Calculated properties

formula & case & functional & remark & reacting H-Cl distance at the transition state [Å] & reacting Mo-O distance at the transition state [Å] & reacting O-H distance at the transition state [Å] & reacting Mo-Cl distance at the transition state [Å] \\
\hline
amorphous SiO2 with 4.1 OH per nm² & reaction O-H* + MoO2Cl2 → O-MoO2Cl* + HCl at a full inhibitor layer of dichlorodimethylsilane (bound by SiMe2Cl2 + H* → SiC2H6Cl* + HCl; 2.8 per nm²), 1.45 nm² cell & r2SCAN+rVV10 & one patch of a glass that a learned potential made; the slab has a lower form & 1.41 & 2.03 & 1.41 & 2.78 \\